Simulation summary

Calculations on LaVO4 (I41/a) (started as C2/c) with PET-OMAD-S (machine-learned potential) yield a θD from the mean sound velocity of 337.0 K.